First-principles data

AlH(CH3)2 + SiH2 → AlH(SiH2CH3)(CH3) (insertion, gas phase) by PBE0-D3(BJ)//ωB97X-D3(BJ) -> reaction enthalpy at 298 K -239.5 kJ/mol